First-principles data

We ran r²SCAN+U on GeNi2O6Sc (No. 1) and found that its ratio of bulk to shear moduli (K/G) is 2.19, its longitudinal acoustic velocity is 7.73 km/s, its S-wave velocity VS is 4.12 km/s, its Debye-averaged speed of sound is 4.60 km/s, its TD is 637 K and its κph,min is 1.9 W m-1 K-1. We ran r²SCAN+U+rVV10 on O15P5W (No. 11) and found that its average electron effective mass is 19.00 m0.